Simulation summary

| Compound | System | Functional | Remark | Result |
|---|---|---|---|---|
| hexagonal Laves phase VBe2 | (10-11)-oriented surface | r²SCAN | - | γ_surf 2.99 J/m² |
| 2D heterostructure WSeS/Bi2Se3 | - | r2SCAN+rVV10 | - | adhesion energy 15.3 meV/Å^2; vertical distance between the layers 3.40 Å; interface dipole -0.0229 eV |
| film of cubic RuAl(110) on cubic Y2O3(110) | - | r2SCAN+rVV10 | - | shortest distance across the interface 1.86 Å; interface dipole 2.39 eV |
| tetragonal HgCdTe2(001) [zincblende (100)]/trigonal Te(10-10) heterointerface | - | r2SCAN+rVV10 with HSE06 band edges | - | valence band offset E_v(HgCdTe2) − E_v(Te) -0.134 eV; conduction band offset E_c(HgCdTe2) − E_c(Te) -0.113 eV |
| film of rhombohedral LaCuO2(01-12) on trigonal AgScSe2(10-12) | - | r2SCAN+rVV10 | - | W_sep 0.990 J/m²; shortest distance across the interface 2.00 Å; interface dipole -1.84 eV |
| monoclinic SrSiO3(100)/orthorhombic Ba2ZnSb2(010) heterointerface, fit 2 | - | r2SCAN+rVV10 with HSE06 band edges | - | valence band offset E_v(SrSiO3) − E_v(Ba2ZnSb2) -4.95 eV; conduction band offset E_c(SrSiO3) − E_c(Ba2ZnSb2) 0.894 eV |
| cubic Fe(110)/cubic MgAl2O4(110) interface | - | r2SCAN+rVV10 with HSE06 band edges | this method failed a lab check: a barrier's change between two metals on one substrate | n-type Schottky barrier 3.02 eV; p-type Schottky barrier 4.25 eV |
| film of ζ-Fe2N-type W2C(010) on orthorhombic SrSi6N8(010) | - | r2SCAN+rVV10 | - | shortest distance across the interface 1.91 Å |
| film of SnSe(100) (Pnma) on trigonal Nd2O2S(0001) | - | r2SCAN+rVV10 | - | W_sep 0.485 J/m²; shortest distance across the interface 2.31 Å; interface dipole 0.595 eV |
| film of tetragonal Sn(100) on cubic ScAl3(110), fit 4 | - | r2SCAN+rVV10 | - | W_sep 1.87 J/m²; shortest distance across the interface 2.87 Å; contact potential 0.702 eV |
| Fm-3m Rh(111) on Im-3m Nb(111) | - | r2SCAN+rVV10 | - | W_sep 4.89 J/m²; shortest distance across the interface 2.46 Å; contact potential 1.30 eV |
| film of cubic CdSe(110) on cubic CsH(100) | - | r2SCAN+rVV10 | - | W_sep 0.541 J/m²; shortest distance across the interface 1.82 Å; interface dipole 3.01 eV |